Simulation summary

Compound, Space group, System, Theory, Result
NiAs-type SnCu, No. 194, "Si(Sn) defect, 1-in-16 replacement", GGA-PBEsol, "near-Fermi-level density of states (DOS, window half-width ≈ 0.4 eV) 0.338 states/eV per atom"
YPd6Ga4, No. 187, "neutral V(Ga) defect (9-fold site), 33 atoms/cell", r2SCAN+SOC, "near-Fermi-level density of states (DOS, window half-width ≈ 0.4 eV) 0.382 states/eV per atom"
Pb2CdSnTe4, No. 99, -, HSE, "near-Fermi-level density of states (DOS, window half-width ≈ 0.4 eV) 0.060 states/eV per atom"
HfRuGa, No. 189, "(10-10) surface plane, 12.1 Å thick film", GGA-PBEsol, "near-Fermi-level density of states (DOS, window half-width ≈ 0.2 eV) 0.621 states/eV per atom"
ZnMoF6, No. 12, "two-dimensional crystal, number of layers: 1", r²SCAN, magnetic moment 0.25 μ_B/atom
wurtzite-derived zinc silicon nitride, -, "Ni(Zn) defect, 1-in-8 replacement", r²SCAN, M_tot per cell 2 Bohr magnetons; maximum local spin moment 1.555 Bohr magnetons
Mg2LaAs2, P-3m1, "K substituting for La, 1 in 9", MS2, "near-Fermi-level density of states (DOS, window half-width ≈ 0.4 eV) 0.302 states/eV per atom"
RuGa2, Fddd, -, r2SCAN+D3(BJ)-ATM, atomic volume 13.9 Å³/atom